First-principles data

## an O vacancy with added 2 F near the interface of Si4O5N2 on Si(001), 1.5 Å into the amorphous Si4O5N2 from interface 1
HSE results
remark: one site in one model; shallow levels aren't counted
charge state of lowest formation energy over the whole Si band gap: 0.00 e

## P on Si's site near the interface of SiO2 on Si(001) (model 3), at a depth of 1.5 Å in amorphous SiO$_{2}$ from interface 2, 4-fold coordinated by O
TASK results
remark: one site in one model; shallow levels aren't counted
charge state of lowest formation energy over the whole Si band gap: 1 e